{"compound": "IrRhGe4", "space_group": "I41/amd", "system": "(110) surface, 8.3 Å film", "method": "r2SCAN meta-GGA", "surface energy γ [J/m^2]": 1.10}
{"compound": "TiMoC2", "space_group": "R-3m", "system": "(10-10) surface, 5.3 Å film", "method": "r2SCAN meta-GGA", "surface energy γ [J/m^2]": 3.24}
{"compound": "Ca2PdAu", "space_group": "Fm-3m", "system": "(110) surface, 5.0 Å film", "method": "BEEF-vdW", "remark": "doubtful: it includes the strain energy of another functional's geometry", "surface energy γ [J/m^2]": 0.64}
{"compound": "trigonal La2Pd6Sn", "space_group": "No. 164", "system": "(10-11) surface, 11.6-Å-thick slab", "method": "r2SCAN meta-GGA", "surface energy γ [J/m^2]": 1.16}
{"compound": "tetragonal CrMn2Ni", "space_group": "No. 123", "system": "(110) surface, 8.2-Å-thick slab", "method": "optB88-vdW", "remark": "doubtful: it includes the strain energy of another functional's geometry", "surface energy γ [J/m^2]": 2.36}
{"compound": "tetragonal HfFeGe", "space_group": "No. 139", "system": "(001) surface, 6.6-Å-thick slab", "method": "SevenNet-0 (machine-learned potential)", "surface energy γ [J/m^2]": 1.26}
{"compound": "tetragonal RhCu4Al5", "space_group": "No. 83", "system": "(110) surface, 4.6-Å-thick slab", "method": "MACE-MPA-0 (machine-learned potential)", "surface energy γ [J/m^2]": 1.41}
{"compound": "tetragonal Hf2CrSi2", "space_group": "No. 127", "system": "(100) surface, 16.0-Å-thick slab", "method": "SOGGA", "remark": "doubtful: it includes the strain energy of another functional's geometry", "surface energy γ [J/m^2]": 2.79}
{"compound": "Fe2Pt2Ni5", "space_group": "C2/m", "system": "(001) surface, 12.5 Å film", "method": "DFT (PBEsol)", "surface energy γ [J/m^2]": 1.90}
{"compound": "cubic ScPtAgZn", "space_group": "No. 216", "system": "(110) surface, 11.3-Å-thick slab", "method": "SCAN+rVV10", "remark": "doubtful: it includes the strain energy of another functional's geometry", "surface energy γ [J/m^2]": 1.38}
{"compound": "zinc metasilicate ilmenite", "system": "(11-20) surface, 9.5-Å-thick slab", "method": "r2SCAN meta-GGA", "surface energy γ [J/m^2]": 1.35}
{"compound": "KAlS2", "space_group": "C2/c", "system": "(001) surface, 10.1 Å film", "method": "MS-PBEl", "remark": "doubtful: it includes the strain energy of another functional's geometry", "surface energy γ [J/m^2]": 0.47}
{"compound": "tetragonal Ag2In2Sn", "space_group": "No. 127", "system": "(101) surface, 9.1-Å-thick slab", "method": "PET-MAD-S 1.6 (machine-learned potential)", "surface energy γ [J/m^2]": 0.52}
{"compound": "hexagonal Y2RuIn3", "space_group": "No. 194", "system": "(10-10) surface, 15.0-Å-thick slab", "method": "r2SCAN+SOC", "remark": "doubtful: it includes the strain energy of another functional's geometry", "surface energy γ [J/m^2]": 1.05}
{"compound": "tetragonal Y5Ir4Ni", "space_group": "No. 123", "system": "(110) surface, 9.4-Å-thick slab", "method": "HISS", "remark": "doubtful: it includes the strain energy of another functional's geometry", "surface energy γ [J/m^2]": 1.55}
{"compound": "trigonal LiCeCu2P2", "space_group": "No. 164", "system": "(11-20) surface, 4.0-Å-thick slab", "method": "HSE06 hybrid DFT", "remark": "doubtful: it includes the strain energy of another functional's geometry", "surface energy γ [J/m^2]": 0.99}
{"compound": "rhombohedral Co3Cu", "space_group": "No. 166", "system": "(11-20) surface, 3.7-Å-thick slab", "method": "HISS", "remark": "doubtful: it includes the strain energy of another functional's geometry", "surface energy γ [J/m^2]": 1.60}
{"compound": "In4AlP2Sb3", "space_group": "C2", "system": "(100) surface, 9.7 Å film", "method": "r2SCAN meta-GGA", "surface energy γ [J/m^2]": 0.71}
{"compound": "orthorhombic AuCuZn2", "space_group": "No. 59", "system": "(100) surface, 11.0-Å-thick slab", "method": "HSE06 hybrid DFT", "remark": "doubtful: it includes the strain energy of another functional's geometry", "surface energy γ [J/m^2]": 0.92}
{"compound": "full-Heusler MnPd2Sn", "system": "(110) surface, 8.9-Å-thick slab", "method": "PET-OMat-S (machine-learned potential)", "surface energy γ [J/m^2]": 0.96}
{"compound": "monoclinic Cu4Al", "space_group": "No. 11", "system": "(001) surface, 12.7-Å-thick slab", "method": "r2SCAN meta-GGA", "surface energy γ [J/m^2]": 1.86}
{"compound": "orthorhombic SnPtS2Te2", "space_group": "No. 44", "system": "(010) surface, 7.8-Å-thick slab", "method": "HSE06 hybrid DFT", "remark": "doubtful: it includes the strain energy of another functional's geometry", "surface energy γ [J/m^2]": 0.34}
{"compound": "tetragonal CaMnSb2", "space_group": "No. 129", "system": "(100) surface, 4.3-Å-thick slab", "method": "mBEEF", "remark": "not the ground state; doubtful: it includes the strain energy of another functional's geometry", "surface energy γ [J/m^2]": 0.53}
{"compound": "Mo2GaC", "space_group": "R3m", "system": "(11-20) surface, 7.5 Å film", "method": "r2SCAN meta-GGA", "surface energy γ [J/m^2]": 2.30}